DFT results

According to RPBE//rev-vdW-DF2, the reaction Si₂Cl₆* → SiCl₂SiCl₃* + Cl* on Si-terminated Mo₃Si(110) precovered with 7.4 Cl per nm² (1.35 nm² cell) (remark: the barrier may be too high, as the path starts above the reactants' lowest state; the layer rearranges into a higher form than its reference, and a lower one may exist) has an apparent activation energy relative to the gas-phase reactant of 4.01 eV.

At the HSE06 hybrid DFT level, a Ge atom occupying a Mg lattice site in ordered Mg₀.₇₅Cd₀.₂₅Te (P4̄3m, No. 215) (an ordered alloy) shows a nearest-neighbour Ge–Te distance, charge state +2 of 2.62 Å, a distance of the Ge atom from the lattice site, charge +2 of 0.02 Å, a nearest-neighbour Ge–Te distance, charge state 0 of 2.89 Å and a distance of the Ge atom from the lattice site, charge 0 of 0.01 Å.